compound; symmetry; system; functional; result
orthorhombic LaCoNiAs2; #22; -; PBEsol+DMFT; "maximum PM-phase persistent d-shell moment 0.477 Bohr magnetons; largest instantaneous d-shell moment m_inst 1.426 Bohr magnetons; m*/m_band 1.627"
VRu2Ga; Fm-3m; -; PBEsol+DMFT; "maximum PM-phase persistent d-shell moment 0.066 Bohr magnetons; largest instantaneous d-shell moment m_inst 1.702 Bohr magnetons; m*/m_band 1.196"
TaPd2; Cmcm; +0.8% biaxial strain in the (001) plane; PBEsol+DMFT; "maximum PM-phase persistent d-shell moment 0.021 Bohr magnetons; largest instantaneous d-shell moment m_inst 0.814 Bohr magnetons; m*/m_band 1.016"
Ti2AlC MAX phase; P63/mmc; -; PBEsol+DMFT; "maximum PM-phase persistent d-shell moment 0.056 Bohr magnetons; largest instantaneous d-shell moment m_inst 1.552 Bohr magnetons; m*/m_band 1.103"
rhombohedral LiNbSe3; #161; -; PBEsol+DMFT; "maximum PM-phase persistent d-shell moment 0.027 Bohr magnetons; largest instantaneous d-shell moment m_inst 1.680 Bohr magnetons"
rhombohedral PdPtF6; #148; ε_[0001] = +0.5%, uniaxial; PBEsol+DMFT; "maximum PM-phase persistent d-shell moment 1.766 Bohr magnetons; largest instantaneous d-shell moment m_inst 1.834 Bohr magnetons"
trigonal TiV2S4Se2; #164; at the lattice parameters of TiSn2S4Se2; PBEsol+DMFT; "maximum PM-phase persistent d-shell moment 1.276 Bohr magnetons; largest instantaneous d-shell moment m_inst 2.065 Bohr magnetons; m*/m_band 2.292"
rhombohedral VB2; #166; -; PBEsol+DMFT; "maximum PM-phase persistent d-shell moment 0.201 Bohr magnetons; largest instantaneous d-shell moment m_inst 1.777 Bohr magnetons; m*/m_band 1.253"
triclinic TaVS5; #2; -; PBEsol+DMFT; "maximum PM-phase persistent d-shell moment 0.793 Bohr magnetons; largest instantaneous d-shell moment m_inst 1.958 Bohr magnetons; m*/m_band 1.648"
tetragonal PdCo8; #139; (001)-plane biaxial strain: +2%; PBEsol+DMFT; "maximum PM-phase persistent d-shell moment 1.065 Bohr magnetons; largest instantaneous d-shell moment m_inst 1.710 Bohr magnetons; m*/m_band 2.908"
hexagonal MoP; #187; (11-20)-plane biaxial strain: -1.5%; PBEsol+DMFT; "maximum PM-phase persistent d-shell moment 0.057 Bohr magnetons; largest instantaneous d-shell moment m_inst 1.711 Bohr magnetons; m*/m_band 1.090"
CaPtNiGa2; I-4m2; -; PBEsol+DMFT; "maximum PM-phase persistent d-shell moment 0.099 Bohr magnetons; largest instantaneous d-shell moment m_inst 0.996 Bohr magnetons; m*/m_band 1.172"